| Compound | Symmetry | Functional | Magnetic moment per atom [Bohr magnetons per atom] |
|---|---|---|---|
| CrP2N5 | P-1, No. 2 | HSE06+D3 | 0.00 |